{"compound": "orthorhombic Tm₂BaSe₄", "space_group": "Pnma", "method": "hybrid DFT (HSE06)", "remark": "4f levels left out", "calculated direct gap Eg^dir [eV]": 2.10}
{"compound": "monoclinic TaInCoS₃", "space_group": "P2₁/m", "method": "hybrid DFT (HSE06)", "calculated direct gap Eg^dir [eV]": 0.90}
{"compound": "tetragonal PuPbAgCl₆", "space_group": "P4₂nm", "method": "hybrid DFT (HSE06)", "calculated direct gap Eg^dir [eV]": 3.52}
{"compound": "tetragonal GaAgCl₄", "space_group": "P4̄2c", "method": "r2SCAN+rVV10", "calculated direct gap Eg^dir [eV]": 3.54}
{"compound": "tetragonal Mg₂Rb₃Br₂Cl₅", "space_group": "I4/mmm", "method": "r2SCAN+rVV10", "calculated direct gap Eg^dir [eV]": 5.29}
{"compound": "monoclinic TaTlOBr₂Cl₂", "space_group": "C2", "method": "hybrid DFT (HSE06)", "calculated direct gap Eg^dir [eV]": 2.79, "calculated Eg^SOC [eV]": 2.27, "calculated Eg^dir (with SOC) [eV]": 2.65}
{"compound": "RbAgPuBr6", "space_group": "P-31c", "method": "hybrid DFT (HSE06)", "calculated direct gap Eg^dir [eV]": 1.46}
{"compound": "tetragonal SnSrK₂Se₄", "space_group": "I4̄2m", "method": "hybrid DFT (HSE06)", "calculated direct gap Eg^dir [eV]": 2.87, "calculated Eg^SOC [eV]": 2.72, "calculated Eg^dir (with SOC) [eV]": 2.72}
{"compound": "triclinic C₁₈H₁₂Cl₂N₂O", "space_group": "P1̄", "method": "r2SCAN+rVV10", "calculated direct gap Eg^dir [eV]": 2.46}
{"compound": "orthorhombic FeMg₃O₄", "space_group": "Fmmm", "method": "hybrid DFT (HSE06)", "calculated direct gap Eg^dir [eV]": 3.33}
{"compound": "tetragonal ZnSb₂", "space_group": "P4₃2₁2", "method": "r2SCAN+rVV10", "calculated direct gap Eg^dir [eV]": 1.06, "calculated Eg^SOC [eV]": 0.90}
{"compound": "trigonal TiLiKF₆", "space_group": "P312", "method": "hybrid DFT (HSE06)", "calculated direct gap Eg^dir [eV]": 7.34, "calculated Eg^SOC [eV]": 7.31}